DFT results

Ti2Si3 (P6_3/mmc); PET-OMat-S (machine-learned potential); Voigt–Reuss–Hill shear modulus: 56.73 GPa; VRH Young's modulus: 145.1 GPa; elastic stiffness constant C11: 136.2 GPa; elastic stiffness constant C12: 67.54 GPa; elastic stiffness constant C13: 107.5 GPa; elastic stiffness constant C33: 216.4 GPa